Computed values

[HSE06] WMoSe2Te2 (P3m1), +3% biaxial strain in the (0001) plane, other dimensions held: calculated energy gap = 0.7 eV
[PBE+U] CaCuOTe (Pmmm): volume = 23 A^3/atom
[PBEsol] YGaN2 (R-3m): softest optical mode frequency at q = 0 (negative if unstable) = 91.59 cm⁻¹, mean clamped-ion dielectric constant = 9.053, directionally averaged long-wavelength refractive index = 3.009
[PBEsol] Ca2HfRuO6 (P4/mmm), on the lattice of Sr2HfRuO6 (remark: doubtful): N(E) within ~0.2 eV of E_F = 0.325 states/eV per atom, spin polarisation near the Fermi level = -15.81 %, maximum spin magnetic moment on a single atom = 0.961 Bohr magnetons